| formula | symmetry | system | method | remark | result |
|---|---|---|---|---|---|
| reaction Mo(CH2CHCH2)Cp(CO)2* → Mo(CH2CHCH2)Cp(CO)* + CO* on Mo(321) precovered with 10.8 O per nm² | - | periodic surface cell of 1.67 square nanometres | RPBE//rev-vdW-DF2 | the barrier may be far too high, as the path may not begin at the reactant's lowest pose; the saddle has no imaginary mode on a rigid slab | apparent activation barrier, referenced to the gas-phase reactant 3.55 eV |
| zinc blende Si$_{0.5}$Ge$_{0.5}$ | - | Tc at the Si position, an ordered alloy, charge 0, spin 1/2, about D2d symmetry, nucleus: Ge with 4 Si at 2.40 to 2.41 Å, 6.06 Å from the atom with the most spin, mean of 8 alike | DD-PBE0 on HSE06 geometries | the isotropic part lacks core polarization | ⁷³Ge Fermi contact hyperfine interaction 0.21 MHz; ⁷³Ge axial hyperfine parameter b (defined by A∥ = a + 2b) 0.09 MHz |
| calcium-doped InSb (F-43m) with a dopant concentration of 4.5×10²⁰ atoms/cm³ (3.12% of the indium replaced) | - | periodically arranged neutral impurities, cell dimensions from r2SCAN+rVV10 for the undoped crystal, no spin-orbit interaction | LAK on r2SCAN geometries | not checked against measurements | E$_{VBM}$ − E$_{F}$ of the pure host at equal hole concentration with a homogeneous compensating background charge 0.198 eV |
| regular Si–Si bond with 2 extra Cl near the interface of Si(001) capped by SiO$_{2}$ (model 2) | - | depth in Si = 1.9 Å, relative to interface 1 | HSE | one site in one model; the defect moves or rebonds away from this site; its rebonding leaves an atom further out short of a bond; this method missed its lab check | Fermi contact coupling of 29Si at the atom carrying the most spin, charge state +1 -148.7 MHz |
| Ge4SeS3 | P-1 | Br on Se's site, an ordered alloy, in the growth that favours it most, with chemical potentials relative to the elements of -1.08 eV for Br and -0.48 eV for Se | r2SCAN+rVV10 with HSE06 band edges | not checked against measurements | defect formation energy ΔH$_{D}$,q (q = +1, E$_{F}$ = E$_{V}$) 0.22 eV; defect formation energy ΔH$_{D}$,q (q = 0, E$_{F}$ = E$_{V}$) 1.80 eV; formation energy (E$_{F}$ = E$_{g}$/2) 1.03 eV |
| substrate-free ZrO$_{2}$ film 8 cation layers thick, cut parallel to the (112) plane of the tetragonal P42/nmc crystal | - | Miller indices referred to a 3.6 × 3.6 × 5.2 Å cell, 3 HF adsorbed per 37 Å² surface cell on each side | r2SCAN+rVV10 | not checked against measurements; the bare film is only metastable; it may have no barrier to the lower form; only metastable | binding energy per adsorbed HF relative to the pristine film (negative for favorable binding) -2.201 eV |
| Ni(CH$_{2}$CHCH$_{2}$)$_{2}$ adsorbed on the mixed aluminum/nickel-terminated (110) face of NiAl already covered with 6.4 CH$_{3}$ species per square nanometer | - | periodic surface cell of 0.94 square nanometres | r2SCAN+rVV10//rev-vdW-DF2 | the same calculation in rev-vdW-DF2 missed its lab check on clean surfaces | adsorption energy (negative values indicate binding) -0.61 eV |
| Al(CH$_{3}$CH(CH$_{2}$)CH$_{3}$)Br* -> Al(CH$_{3}$CH(CH$_{2}$)CH$_{3}$)* + Br* on D023-ZrAl$_{3}$(110), Al terminated | - | - | harmonic transition-state theory on optB88-vdW//rev-vdW-DF2 | the same calculation in rev-vdW-DF2 missed its lab check on barriers | log₁₀ of the forward rate constant k$_{f}$ (s⁻¹) at 200 °C 10.9; log₁₀ of the forward rate constant k$_{f}$ (s⁻¹) at 300 °C 11.1; log₁₀ of the forward rate constant k$_{f}$ (s⁻¹) at 400 °C 11.2; lg(k$_{rev}$/s⁻¹) at 300 °C, site-normalised, unit coverages 11.2 |